DFT results

[SevenNet-0 (machine-learned potential)] Ba₃Al₂O₆ [No. 139]: lowest ω_opt(Γ) (< 0 if imaginary) = 68.12 cm^-1
[MACE-MPA-0 (machine-learned potential)] AgTi4 [R-3m]: lowest ω_opt(Γ) (< 0 if imaginary) = 43.99 cm^-1
[N12] ZnSb₂O₆ (zinc antimonate) [No. 162]: lowest ω_opt(Γ) (< 0 if imaginary) = 120.5 cm^-1, relative permittivity εr (electronic contribution, averaged over directions) = 4.024, directionally averaged long-wavelength refractive index = 2.006, refractive index difference ne − no = -0.162
[HSE06+D3(BJ)] C₁₅H₁₀O₂ [No. 2], at 2 GPa: lowest ω_opt(Γ) (< 0 if imaginary) = 42.96 cm^-1
[AM05] Li₂PbGeSe₄ [No. 121]: lowest ω_opt(Γ) (< 0 if imaginary) = 24.77 cm^-1
[CHGNet 0.3.0 (machine-learned potential)] K₂NiPbO₄ [No. 10]: lowest ω_opt(Γ) (< 0 if imaginary) = 79.62 cm^-1
[PBEsol+D3] Sr₄CaO₅ [No. 87]: lowest ω_opt(Γ) (< 0 if imaginary) = 141.8 cm^-1
[SevenNet-0 (machine-learned potential)] BeAg2GeO4 [I-4]: lowest ω_opt(Γ) (< 0 if imaginary) = 52.77 cm^-1
[MACE-MPA-0 (machine-learned potential)] YAuAg [I4mm]: lowest ω_opt(Γ) (< 0 if imaginary) = 82.06 cm^-1
[PET-OMAD-S (machine-learned potential)] Sc₅Al₃C [No. 193]: lowest ω_opt(Γ) (< 0 if imaginary) = -89.82 cm^-1
[MACE-MPA-0 (machine-learned potential)] SrMn₃O₄ [No. 65]: lowest ω_opt(Γ) (< 0 if imaginary) = 76.07 cm^-1
[PET-MAD-S 1.6 (machine-learned potential)] Zr5Bi4 [P63/mcm]: lowest ω_opt(Γ) (< 0 if imaginary) = 44.73 cm^-1